Calculations on HfTa3P2 (space group I4mm) with PET-OMAD-S (machine-learned potential) (remark: doubtful: the cell is unstable against strain in DFT) yield an elastic constant C11 of 208.8 GPa, an elastic constant C12 of 216.9 GPa, an elastic constant C13 of 130.4 GPa, an elastic constant C33 of 395.2 GPa and an elastic constant C44 of 69.20 GPa.
With hybrid DFT (HSE06), we obtain for AcCuTeO6 (space group P312, No. 149) (shear strain of +3.6% between the [11-20] and [0001] directions) a lowest optical phonon at the zone centre (negative if imaginary) of 87.04 cm⁻¹.
Calculations on GaAl2P2As (space group P3m1, No. 156) with ωB97X yield a calculated smallest direct gap of 7.098 eV.
With hybrid DFT (HSE06), we obtain for ordered Mg0.2Hg0.8Se (space group I-4, No. 82) a calculated band gap of 0.55 eV.
Calculations on Sr2BiSbO6 (space group R-3, No. 148) with PBEsol+U+D3(BJ) yield a volume of 14.4 Å³/atom.
Calculations on ordered GaAs0.625Sb0.375 (space group R3m, No. 160) with DFT-PBEsol (remark: without LO-TO splitting) yield a top optical phonon of 257 cm-1.
Calculations on CsRb2MgBr5 (space group Immm, No. 71) with DFT (r2SCAN) yield a static permittivity of 6.5.
Calculations on LiIn2SbTe2 (space group I-4m2, No. 119) ((110) in-plane biaxial strain of +0.75%) with hybrid DFT (HSE06) yield a volume of 34.0 Å³/atom.
With PBEsol+SOC, we obtain for HfCo2In (space group Fm-3m, No. 225) a density of states within about 0.2 eV of the Fermi level of 0.431 states/eV per atom, a largest spin moment on one atom of 0.617 μB and a largest orbital moment on one atom, in size of 0.034 μB.
With vdW-DF-cx, we obtain for MgZn2F6 (space group P-31m, No. 162) (pressure: 12 GPa) a volume of 10.4 Å³/atom.
Calculations on TiCuB (space group Cmcm) (-1.5% biaxial strain in the (001) plane) with r2SCAN+D3(BJ) yield a calculated band gap of 0.00 eV.
With PBEsol+D3, we obtain for CsRb2BiF6 (space group R3, No. 146) a calculated smallest direct gap of 4.913 eV.
With HSE12s, we obtain for Ru2NiAl3 (space group P-3m1, No. 164) (pressure: 2.5 GPa) a density of states within about 0.2 eV of the Fermi level of 0.177 states/eV per atom.
Calculations on NaLiTe (space group F-43m, No. 216) with AK13 yield a mean electron mass of 0.54 m_e.
With DFT-PBEsol, we obtain for FrAu2CuSe2 (space group C2/m, No. 12) (ε = +2% along [010], all other strain components zero) a static permittivity of 8.9.
Calculations on TiVAs (space group P4/nmm, No. 129) with DFT-PBEsol (remark: without LO-TO splitting) yield a top optical phonon of 320 cm-1.